Compound, Symmetry, Case, observed, Method, Remark, Result
Sr6Bi3IBr2, C2/m, +3% biaxial strain in the (001) plane, -, DD-RSH-CAM, -, calculated band gap Eg 1.69 eV
full-Heusler Ru2VSi, -, -, -, r²SCAN, not the ground state, V/N 12.9 A^3/atom
Ag, Fm-3m, +3% biaxial strain in the (111) plane, unstrained Ag (Fm-3m): resistivity = 1.59 μΩ cm (bulk), GGA-PBEsol, -, bulk resistivity at room temperature 1.9 μΩ·cm
Pb3Si4Ge, "Pm, no. 6", -, -, HSE, -, electronic DOS in a window of about ±0.4 eV centered on the Fermi energy 0.176 states/eV per atom; enthalpy of mixing ΔH_mix from the Pmm2 end members Pb3Ge5 and Pb3Si5 9.675 meV/atom
In4PAs2Sb, P-42m, -, -, r²SCAN, -, Hill shear modulus 26.95 GPa; isotropic Young's modulus in the Voigt–Reuss–Hill (VRH) scheme 69.39 GPa; C11 78.19 GPa; C12 41.95 GPa; C13 42.48 GPa; C33 78.94 GPa
IrSrGe2, "R-3m, no. 166", -, -, PET-OMAD-S (machine-learned potential), -, lowest Γ-point phonon frequency excluding acoustic modes (imaginary reported as negative) 68.97 cm-1
Sr2OIBr, "Ima2, no. 46", -, -, r²SCAN, -, Γ-point frequency of the computational cell's topmost phonon branch 468.2 cm-1; enthalpy of mixing ΔH_mix from the Ibam end members Sr2OI2 and Sr2OBr2 8.184 meV/atom
VNbO5, "Pmn2_1, no. 31", (001) plane strained biaxially by +0.8%, -, vdW-DF3-opt1, -, total energy per atom referenced to zero strain 0.839 meV/atom; average in-plane stress (σxx + σyy)/2 (tensile > 0) 1.434 GPa
Ni2Co2FeMn3, "C222, no. 21", -, -, PET-OMat-S (machine-learned potential), -, K0 184 GPa
TiHf2Se3Te3, "P3m1, no. 156", -, -, rVV10, -, K0 32 GPa
alpha-Ti, P63/mmc, +4.5% shear strain between [11-20] and [1-100], -, WC, -, electronic DOS in a window of about ±0.2 eV centered on the Fermi energy 1.221 states/eV per atom; Fermi velocity averaged over the Fermi surface 2.595 10⁵ m/s
Al3Pd2Nb, "P4/mmm, no. 123", -, -, r2SCAN+SOC, -, heat of formation -0.72 eV/atom
LiNaS, "P4_2/mmc, no. 131", -, -, TPSS, -, me* 0.33 m_e
RbNaCdSnCl6, R3, -, -, PET-MAD-S 1.6 (machine-learned potential), -, C44 9.92 GPa; polycrystalline Poisson's ratio ν (Hill average) 0.364; polycrystalline P-wave velocity 3.472 km s⁻¹; isotropic aggregate VS 1.606 km s⁻¹; θD from elastic constants 175.5 K
PtLi2Cs2O4, "C2/m, no. 12", -, -, r2SCAN+D3(BJ)-ATM, -, me* 1.75 m_e
Sr2NF, R-3m, -, -, rev-vdW-DF2, -, calculated Eg^dir 1.581 eV